DFT results

We ran the study of adsorption in HSE06 (starting from r2SCAN's structures) on the (010) surface of LuCuMg2W4O16 (P2/c) (slab: large) and found that its HSE06 adsorption energy of CO is -0.25 eV.